Simulation summary

FrCoAlF6 (space group #74) was studied in r²SCAN+U, where its mean spins with what they induce (Co) equals 3 μB.
Within r2SCAN, NbFeNiIr (space group #47) is found to have a site moments (Nb) of -0.45 μB, a site moments (Fe) of 2.46 μB, a site moments (Ni) of 0.03 μB and a site moments (Ir) of 0.11 μB.